We ran LAK with a full core hole on r2SCAN geometries on an O atom (neighbours Ga at 1.86 Å (which has 3 O), Zn at 1.93 Å (4 O), In at 2.15 Å (5 O); 2.1 Å from the defect) at an O vacancy (charge 0; the missing O was bonded to 3 Ga; nearest metals Ga at 1.7 Å, Ga at 1.9 Å, Ga at 2.4 Å, Ga at 2.8 Å and Zn at 3.3 Å) in a-InGaZnO4 cooled at a rate of 3 × 10¹² K/s (smeared by 1 eV, energy axis anchored to the peak position measured for ZnO) (remark: not checked against measurements; a learned potential made the glass) and found that its O K-edge σ_abs at peak 1 of 3 is 0.71 Mb, its O K-edge absorption cross section at the 2nd of 3 peaks is 0.80 Mb and its absolute height of the 3rd of 3 oxygen K-edge absorption peaks is 0.36 Mb.